Computed values

| Formula | Symmetry | Functional | Result |
|---|---|---|---|
| MnPd₃Au₂ | Cmmm | r²SCAN | Mn 3d partial density of states at the Fermi level per eV per Mn atom 0.12; Pd 4d partial density of states at the Fermi level per eV per Pd atom 0.29; Au 5d partial density of states at the Fermi level per eV per Au atom 0.11 |
| Ca₃AgGe₃ | C2/m | r²SCAN | average QTAIM charge of Ca 1.37 e; average QTAIM charge of Ag -0.60 e; average QTAIM charge of Ge -1.17 e |
| Mn3Pd4Ag | Pmmm | r²SCAN | Fermi-level density of states 0.21 per eV per atom |
| Pt₂Ag₃Au₄ | C2/m | r²SCAN | absorption cross section per unit volume of a small sphere in water from 400 to 700 nm 21 μm²/μm³; absorption cross section per unit volume of a small sphere in water from 700 to 1350 nm 4.5 μm²/μm³ |
| KNb₄O₅F | P4/mmm | r²SCAN | bare conduction-electron plasma energy E_p 2.58 eV; smallest principal Drude plasma energy ħω_p 0.91 eV; lowest plasmon energy ħω_pl 2.66 eV; width of the transparent region above the plasmon frequency 0.00 eV; solar absorptance α_s (opaque) 62 %; daylight transmission at 10 nm thickness 34 % |
| K₃LiNp₂O₆ | C2/m | r²SCAN | V/N 16.1 Å^3/atom |
| YPdCuSn₂ | I4̄m2 | r²SCAN | NN Cu–Sn separation 2.60 Å; NN Pd–Sn separation 2.60 Å; NN Y–Sn separation 3.37 Å |
| MnNiAs₆ | C2/m | r²SCAN | C11 141 GPa; C12 13.9 GPa; C13 24.0 GPa; C22 151 GPa; C23 15.8 GPa; C33 129 GPa |
| CaMg2Cu2Si2 | R-3m | r²SCAN | average QTAIM charge of Ca 1.41 e; average QTAIM charge of Mg 1.55 e; average QTAIM charge of Cu -0.69 e; average QTAIM charge of Si -1.57 e |
| MgCoSn₂V₃(PO₄)₆ | P1 | r2SCAN+U | V/N 12.8 Å^3/atom |
| Ta5Nb4Mo | P4/mmm | r²SCAN | resistivity–mean free path product along the worst axis 8.01 ×10⁻¹⁶ Ω m² |
| YScInAl | F4̄3m | r²SCAN | CIE L* 81; redness (a*) 0.00; color parameter b* 2; C*_ab 2 |